DFT results

- bare Si(100), with buckled dimers (p(2×2)) versus amorphous Si3N4 with 4.3 NH2 and 4.3 NH per nm², initial uptake of SnCl4 with no inhibitor, 10 Pa precursor partial pressure: transition-state theory on r2SCAN+rVV10 (no better than guessing on published processes) (remark: this method missed its lab check on sticking probabilities; first steps on ideal surfaces, not a film's selectivity; one patch of a glass that a learned potential made; the slab has a lower form; this approach missed its lab check on selectivity; uptake on bare Si may be too high) log10 of the uptake rate on bare Si over that on Si3N4 (250 °C) 0.0, log10 of the uptake rate on bare Si over that on Si3N4 (400 °C) 0.0, log10 of the uptake rate on bare Si over that on Si3N4 (550 °C) 0.2